First-principles data

## Mg2MnHf3Ir6 (Immm)
HSE results
mean atomic volume: 16 Å³ per atom